Simulation summary

Q: What does PET-MAD-S 1.6+D3(BJ) (machine-learned potential) give for the neutral F interstitial (F(i)) in trigonal Hf2ZrTiSe8 (P3m1, #156) (36-atom cell, from the pure elements)?
A: The formation energy is -1.76 eV.

Q: What does DFT (r2SCAN) give for a neutral Ga antisite on the Cu site (Ga(Cu)) (4-fold site) in tetragonal Ca2Cu3ZnGa4 (P-4m2, #115) (30-atom cell)?
A: The mean outward relaxation of the nearest neighbours around the defect is 0.096 Å and the maximum displacement of a host atom from its unrelaxed position is 0.098 Å.